First-principles data

We ran r2SCAN+D3(BJ) on trigonal WNbSSe3 (P3m1) (external pressure of 4 GPa) and found that its ΔV/V is -6.538 %.
We ran r²SCAN on monoclinic GeSi7 (Cm) and found that its lowest zone-centre optic mode frequency (negative when imaginary) is 102.1 1/cm.
When tetragonal GaIr2Mg (P4/mmm) is calculated with HSE, the average DOS within approximately ±0.2 eV of the Fermi level is 0.200 states/eV per atom.
When NaSrSCl (R3m) is calculated with GGA-PBEsol, the computed bandgap is 3.2 eV.
When 2H-WS2 (under uniaxial strain of -1% in the [1-100] direction) is calculated with r2SCAN+D3(BJ), the energy relative to the unstrained structure is 1.439 meV per atom and the σ (uniaxial, tension positive) is -2.499 GPa.
When tetragonal Zn2CuPd3 (P4/mmm) is calculated with r²SCAN, the cell volume per atom is 14 Å³ per atom.
When tetragonal Mo5Nb3 (P-4m2) is calculated with MS0, the average DOS within approximately ±0.2 eV of the Fermi level is 0.531 states/eV per atom.
When monoclinic Co3KCs2Se6 (C2/m) (-1.2% (100) biaxial strain) is calculated with r²SCAN, the cell volume per atom is 23 Å³ per atom.
We ran r²SCAN on trigonal Li2SiF6 (P-31m) (remark: doubtful) and found that its harmonic average of the effective mass of holes over crystal directions is 6.603 m_e.
We ran GGA-PBEsol on hexagonal AlZn3Sr2 (P-6m2) and found that its bulk modulus is 41 GPa.
When LaRu2SiAs (I4mm) is calculated with BLYP, the cell volume per atom is 20 Å³ per atom.
We ran RPA@r2SCAN on tetragonal AuMoHf2 (P4/mmm) and found that its ΔEf is -0.3 eV per atom.